{"compound": "RhNi3Si4", "space_group": "#6", "method": "DFT (r2SCAN)", "line resistivity at 8 nm linewidth and 300 K (square cross-section, r2SCAN) [μΩ·cm]": 26.7}
{"compound": "Sc5PS4", "space_group": "#71", "method": "DFT (r2SCAN)", "line resistivity at 8 nm linewidth and 300 K (square cross-section, r2SCAN) [μΩ·cm]": 33.6}
{"compound": "δ-Al3Ni2", "method": "DFT (r2SCAN)", "line resistivity at 8 nm linewidth and 300 K (square cross-section, r2SCAN) [μΩ·cm]": 17.8}
{"compound": "HfYN2", "space_group": "#166", "method": "DFT (r2SCAN)", "line resistivity at 8 nm linewidth and 300 K (square cross-section, r2SCAN) [μΩ·cm]": 26.5}
{"compound": "cubic perovskite BaNbO3", "space_group": "Pm-3m", "method": "DFT (r2SCAN)", "line resistivity at 8 nm linewidth and 300 K (square cross-section, r2SCAN) [μΩ·cm]": 20.6}
{"compound": "Ta2W5", "space_group": "R-3m", "method": "DFT (r2SCAN)", "line resistivity at 8 nm linewidth and 300 K (square cross-section, r2SCAN) [μΩ·cm]": 16.3}
{"compound": "LaCu3Al2", "space_group": "Cmmm", "method": "DFT (r2SCAN)", "line resistivity at 8 nm linewidth and 300 K (square cross-section, r2SCAN) [μΩ·cm]": 22.8}
{"compound": "Os2B3", "space_group": "#194", "method": "DFT (r2SCAN)", "line resistivity at 8 nm linewidth and 300 K (square cross-section, r2SCAN) [μΩ·cm]": 14.2}
{"compound": "NbZrN", "space_group": "#129", "method": "DFT (r2SCAN)", "line resistivity at 8 nm linewidth and 300 K (square cross-section, r2SCAN) [μΩ·cm]": 33.3}
{"compound": "BiPb3In", "space_group": "#11", "method": "DFT (r2SCAN)", "line resistivity at 8 nm linewidth and 300 K (square cross-section, r2SCAN) [μΩ·cm]": 92.4}
{"compound": "Zr2HfN", "space_group": "#36", "method": "DFT (r2SCAN)", "line resistivity at 8 nm linewidth and 300 K (square cross-section, r2SCAN) [μΩ·cm]": 49.4}